DFT results

Ba₃MgFe₂O₉ (space group P3̄m1, #164) | HSE06 | calculated VBM–CBM gap 1.11 eV